According to DFT-PBEsol, PbSn4S5 (I4) has an elastic stiffness coefficient c44 of 16.38 GPa, a polycrystalline Poisson's ratio ν (Hill average) of 0.242, a longitudinal sound speed in the polycrystalline material of 3.885 km s⁻¹, a transverse sound velocity v_t of the polycrystalline aggregate of 2.267 km s⁻¹ and an elastic Debye temperature θ_D of 259.0 K. At the MACE-MPA-0 (machine-learned potential) level, Co3Cu5 (R-3m) shows an elastic stiffness coefficient c44 of 51.42 GPa, a polycrystalline Poisson's ratio ν (Hill average) of 0.316, a longitudinal sound speed in the polycrystalline material of 5.207 km s⁻¹, a transverse sound velocity v_t of the polycrystalline aggregate of 2.702 km s⁻¹ and an elastic Debye temperature θ_D of 398.3 K. According to PET-OMat-S+D3(BJ) (machine-learned potential), Mg4MnSTe4 (I-4) has an elastic stiffness coefficient c44 of 15.66 GPa, a polycrystalline Poisson's ratio ν (Hill average) of 0.394, a longitudinal sound speed in the polycrystalline material of 3.851 km s⁻¹, a transverse sound velocity v_t of the polycrystalline aggregate of 1.611 km s⁻¹ and an elastic Debye temperature θ_D of 174.7 K. At the MACE-MPA-0 (machine-learned potential) level, K2BeGeCl6 (R3) (remark: doubtful: it relaxed to a cell whose proportions differ from the given one's by over 8%) shows an elastic stiffness coefficient c44 of 3.53 GPa, a polycrystalline Poisson's ratio ν (Hill average) of 0.360, a longitudinal sound speed in the polycrystalline material of 2.678 km s⁻¹, a transverse sound velocity v_t of the polycrystalline aggregate of 1.253 km s⁻¹ and an elastic Debye temperature θ_D of 129.8 K. According to DFT-r2SCAN, In2CS (P-4m2) has an elastic stiffness coefficient c44 of 44.48 GPa, a polycrystalline Poisson's ratio ν (Hill average) of 0.306, a longitudinal sound speed in the polycrystalline material of 5.034 km s⁻¹, a transverse sound velocity v_t of the polycrystalline aggregate of 2.662 km s⁻¹ and an elastic Debye temperature θ_D of 322.4 K. At the PET-MAD-S 1.6 (machine-learned potential) level, WMoAl2N4 (P3m1) shows an elastic stiffness coefficient c44 of 45.40 GPa, a polycrystalline Poisson's ratio ν (Hill average) of 0.352, a longitudinal sound speed in the polycrystalline material of 6.751 km s⁻¹, a transverse sound velocity v_t of the polycrystalline aggregate of 3.229 km s⁻¹ and an elastic Debye temperature θ_D of 483.6 K. According to DFT (LDA), tetragonal GeS2 (I-42d) (remark: doubtful: it relaxed to a cell whose proportions differ from the given one's by over 8%) has an elastic stiffness coefficient c44 of 36.85 GPa, a polycrystalline Poisson's ratio ν (Hill average) of 0.227, a longitudinal sound speed in the polycrystalline material of 4.042 km s⁻¹, a transverse sound velocity v_t of the polycrystalline aggregate of 2.402 km s⁻¹ and an elastic Debye temperature θ_D of 284.1 K. As measured, GeS2 (amorphous) has a Debye temperature of 170 K (low-temperature limit). At the PET-MAD-S 1.6 (machine-learned potential) level, YAgAl (P-62m) shows an elastic stiffness coefficient c44 of 52.09 GPa, a polycrystalline Poisson's ratio ν (Hill average) of 0.275, a longitudinal sound speed in the polycrystalline material of 4.697 km s⁻¹, a transverse sound velocity v_t of the polycrystalline aggregate of 2.618 km s⁻¹ and an elastic Debye temperature θ_D of 312.6 K. At the PET-MAD-S 1.6+D3(BJ) (machine-learned potential) level, Ba2Ag2AsSb (P-6m2) shows an elastic stiffness coefficient c44 of 30.62 GPa, a polycrystalline Poisson's ratio ν (Hill average) of 0.228, a longitudinal sound speed in the polycrystalline material of 3.722 km s⁻¹, a transverse sound velocity v_t of the polycrystalline aggregate of 2.209 km s⁻¹ and an elastic Debye temperature θ_D of 236.6 K. At the PET-OMat-S (machine-learned potential) level, Rh5Pt2 (I4/mmm) shows an elastic stiffness coefficient c44 of 116.6 GPa, a polycrystalline Poisson's ratio ν (Hill average) of 0.303, a longitudinal sound speed in the polycrystalline material of 5.146 km s⁻¹, a transverse sound velocity v_t of the polycrystalline aggregate of 2.733 km s⁻¹ and an elastic Debye temperature θ_D of 372.9 K. According to SevenNet-0 (machine-learned potential), CaPtO3 (P6_322) has an elastic stiffness coefficient c44 of 33.85 GPa, a highest zone-center phonon frequency of the computed cell of 613.3 1/cm, a polycrystalline Poisson's ratio ν (Hill average) of 0.348, a longitudinal sound speed in the polycrystalline material of 4.431 km s⁻¹, a transverse sound velocity v_t of the polycrystalline aggregate of 2.138 km s⁻¹ and an elastic Debye temperature θ_D of 295.4 K. According to DFT-r2SCAN, LaAuPH (P3m1) has an elastic stiffness coefficient c44 of 53.61 GPa, a polycrystalline Poisson's ratio ν (Hill average) of 0.259, a longitudinal sound speed in the polycrystalline material of 4.230 km s⁻¹, a transverse sound velocity v_t of the polycrystalline aggregate of 2.412 km s⁻¹ and an elastic Debye temperature θ_D of 305.7 K. At the MACE-MPA-0 (machine-learned potential) level, trirutile zinc tantalate shows an elastic stiffness coefficient c44 of 75.52 GPa, a polycrystalline Poisson's ratio ν (Hill average) of 0.301, a longitudinal sound speed in the polycrystalline material of 6.005 km s⁻¹, a transverse sound velocity v_t of the polycrystalline aggregate of 3.206 km s⁻¹ and an elastic Debye temperature θ_D of 467.1 K. At the SevenNet-l3i5 (machine-learned potential) level, Co3PdNi4 (R3m) shows an elastic stiffness coefficient c44 of 74.07 GPa and a polycrystalline Poisson's ratio ν (Hill average) of 0.337. At the PET-OMat-S (machine-learned potential) level, Fe3Co2Pt7Ni2 (P4/mmm) shows an elastic stiffness coefficient c44 of 108.1 GPa and a polycrystalline Poisson's ratio ν (Hill average) of 0.274. At the PET-OMAD-S (machine-learned potential) level, Au4Ga3Sn3 (P3m1) shows an elastic stiffness coefficient c44 of 19.03 GPa and a polycrystalline Poisson's ratio ν (Hill average) of 0.398.